At the DD-PBE0 on HSE06 geometries level, Si on B's site next to a vacancy of B in h-BN [P63/mmc] (at the measured lattice, charge -1, spin 1/2, about C1 symmetry, nucleus: B with 3 N at 1.40 to 1.47 Å, 1.4 Å from the atom with the most spin) shows an isotropic ¹¹B hyperfine coupling a of -8.92 MHz, an axial ¹¹B hyperfine coupling b (A∥ = a + 2b) of 4.91 MHz, a quadrupole coupling eQVzz/h of ¹¹B of 3.57 MHz and a net spin on the atom (in its Voronoi cell) of -0.003 electrons.
At the DD-PBE0 on HSE06 geometries level, a germanium–boron defect pair (GeSi–BC) in 4H-SiC (4H polytype, charge +1, spin 1, on the hexagonal site of Si and the quasi-cubic site of C, about C1 symmetry, nucleus: B with 3 Si at 1.93 to 2.00 Å and 1 Ge at 2.04 Å, part of the defect and with the most spin) (remark: the ground state is unsure) shows an isotropic ¹¹B hyperfine coupling a of 7.53 MHz, an axial ¹¹B hyperfine coupling b (A∥ = a + 2b) of -9.11 MHz, a quadrupole coupling eQVzz/h of ¹¹B of -1.84 MHz and a net spin on the atom (in its Voronoi cell) of 0.501 electrons.
At the PBEsol on HSE06 geometries level, B on Ga's site next to Ga on As's site in zinc-blende GaAs [F-43m] (charge +1, spin 1/2, about Cs symmetry, nucleus: B with 1 Ga at 2.09 Å and 3 As at 2.14 to 2.16 Å, part of the defect, 2.09 Å from the atom with the most spin) (remark: probably depends on the cell's size) shows an isotropic ¹¹B hyperfine coupling a of -6.58 MHz, an axial ¹¹B hyperfine coupling b (A∥ = a + 2b) of -0.24 MHz, a quadrupole coupling eQVzz/h of ¹¹B of -0.89 MHz and a net spin on the atom (in its Voronoi cell) of 0.001 electrons.
According to DD-PBE0 on HSE06 geometries, a hydrogen–boron defect pair (Hᵢ–B_Si) in HfSiO₄ [I4₁/amd] (charge +1, spin 1/2, about C1 symmetry, nucleus: B with 4 O at 1.41 to 1.58 Å, part of the defect, 1.55 Å from the atom with the most spin) has an isotropic ¹¹B hyperfine coupling a of -19.4 MHz, an axial ¹¹B hyperfine coupling b (A∥ = a + 2b) of 3.47 MHz, a quadrupole coupling eQVzz/h of ¹¹B of -1.44 MHz and a net spin on the atom (in its Voronoi cell) of -0.014 electrons.
At the PBEsol on HSE06 geometries level, a vacancy–boron defect pair (VO–BMg) in MgO [Fm3̄m] (charge +2, spin 1/2, about Cs symmetry, nucleus: B with 3 O at 1.40 Å and 3 Mg at 2.44 to 2.45 Å, part of the defect, 4.87 Å from the atom with the most spin) shows an isotropic ¹¹B hyperfine coupling a of -0.67 MHz, an axial ¹¹B hyperfine coupling b (A∥ = a + 2b) of 0.73 MHz, a quadrupole coupling eQVzz/h of ¹¹B of 3.17 MHz and a net spin on the atom (in its Voronoi cell) of 0.022 electrons.
At the PBEsol on HSE06 geometries level, a vacancy–boron defect pair (VN–BAl) in 2H-AlN (charge 0, spin 1/2, about Cs symmetry, nucleus: B with 3 N at 1.60 to 1.62 Å, part of the defect and with the most spin) shows an isotropic ¹¹B hyperfine coupling a of 169 MHz, an axial ¹¹B hyperfine coupling b (A∥ = a + 2b) of 27.0 MHz, a quadrupole coupling eQVzz/h of ¹¹B of -0.21 MHz and a net spin on the atom (in its Voronoi cell) of 0.457 electrons.
According to DFT-HSE06, an iron–boron defect pair (FeGa–BGa) in wurtzite GaN [P6₃mc] (charge -1, spin 2, about C1 symmetry, nucleus: B with 4 N at 1.59 to 1.70 Å, part of the defect, 3.13 Å from the atom with the most spin) (remark: in a test radical the isotropic part was over 25% off the all-electron value) has an isotropic ¹¹B hyperfine coupling a of 0.56 MHz and an axial ¹¹B hyperfine coupling b (A∥ = a + 2b) of 0.78 MHz.
At the DD-PBE0 on HSE06 geometries level, an oxygen–boron defect pair (ON–BSi) in sinoite (Si₂N₂O) (charge -1, spin 1/2, about C1 symmetry, nucleus: B with 1 O at 1.44 Å, 2 N at 1.54 Å and 1 Si at 2.27 Å, part of the defect and with the most spin) (remark: this charge is never the stable one) shows an isotropic ¹¹B hyperfine coupling a of 130 MHz, an axial ¹¹B hyperfine coupling b (A∥ = a + 2b) of 33.7 MHz, a quadrupole coupling eQVzz/h of ¹¹B of -0.27 MHz and a net spin on the atom (in its Voronoi cell) of 0.505 electrons.
At the r2SCAN on HSE06 geometries level, a fluorine–boron defect pair (Fᵢ–B_Ge) in zinc blende SiGe (an ordered alloy, charge -1, spin 1/2, about Cs symmetry, nucleus: B with 4 Si at 2.02 to 2.09 Å, part of the defect, 4.92 Å from the atom with the most spin) (remark: this charge is never the stable one; probably depends on the cell's size; in a test radical the isotropic part was over 25% off the all-electron value) shows an isotropic ¹¹B hyperfine coupling a of 0.00 MHz and an axial ¹¹B hyperfine coupling b (A∥ = a + 2b) of 0.19 MHz.